crystal	case	theory	remark	result
the gas-phase ligand exchange SiF4 + AlH3 → SiHF3 + AlH2F	-	ωB97X-D3(BJ)	-	entropy of the singlet transition state relative to the separated reactants at 298 K and 1 bar -137.6 J/(mol K); zero-point vibrational energy contribution to the enthalpy of activation from separated reactants along the singlet path 13.3 kJ/mol
gaseous Ru(PhEt)	name: (ethylbenzene)ruthenium	PBE0-D3(BJ)//ωB97X-D3(BJ)	the singlet is spin-contaminated, so the true gap is probably about twice this	E<sub>el</sub>(S = 0) − E<sub>el</sub>(S = 1) 0.35 eV
t-phase HfO<sub>2</sub> (space group P42/nmc) with 6.25 cation% Si	in-plane cell vectors of the polar phase's (001) plane scaled by -1% biaxial strain, own orientation of lowest energy, one special quasi-random Hf<sub>30</sub>Si<sub>2</sub>O<sub>64</sub> cell	DFT (PBEsol)	the same calculation in r2SCAN+rVV10 missed its lab check; the tetragonal cell is distorted, and is tetragonal only on average	film energy relative to the polar orthorhombic phase (Pca2_1) film -4.9 meV per formula unit
Zn-V co-doped wurtzite AlN with 8.33% Zn and 4.17% V on the cation sites	0 GPa, Al<sub>42</sub>Zn<sub>4</sub>V<sub>2</sub>N<sub>48</sub> quasirandom supercell, single configuration	hybrid DFT (HSE06)	the same calculation in r2SCAN+rVV10 missed its lab check	k_t² 5.8 %